First-principles data

NiCu3 [P-6m2] was studied in GGA-PBE, where its DOS within ~0.2 eV of E_F equals 0.506 states/eV per atom and its average Fermi velocity equals 5.486 10⁵ m/s.
Within rev-vdW-DF2, ZrMo3N4 [P-3m1] (at 3 GPa) is found to have a DOS within ~0.2 eV of E_F of 0.389 states/eV per atom.